Calculated properties

| Compound | Space group | Case | Theory | Calculated band-gap energy [eV] |
|---|---|---|---|---|
| MoCo3Ni4 | I4/mmm | (100) surface, 3.5 Å film | PBEsol+DMFT | 0.00 |
| Sc2Mn3Zn2Cd2 | Fmm2, orthorhombic | - | HISS | 0.00 |
| NaCuZrTe3 | Pnma, orthorhombic | - | HSE06 hybrid DFT | 0.72 |
| NbPtCu | P-6m2 | (11-20) surface, 10.8 Å film | BEEF-vdW | 0.00 |